cubic gallium(III) arsenide, Ga_As-Ga_As pair, charge +1, spin 1/2, about Cs symmetry, nucleus: As with 4 Ga at 2.44 to 2.47 Å, 4.18 Å from the atom with the most spin, mean of 2 alike / r2SCAN on HSE06 geometries (remark: the ground state is unsure; the isotropic part lacks core polarization; in a test radical the isotropic part was over 25% off the all-electron value) / ⁷⁵As isotropic hyperfine coupling constant a_iso: 29.3 MHz / b(⁷⁵As) (anisotropic hf term, A∥ = a + 2b): 19.5 MHz